DFT results

HSE06 hybrid DFT run on Cs4RbCuO2Te in P4/mmm finished: lowest optical phonon frequency at Γ (imaginary shown as negative) = 29.86 cm^-1
r2SCAN meta-GGA run on PtTe5 in P2/m finished: lowest optical phonon frequency at Γ (imaginary shown as negative) = 37.08 cm^-1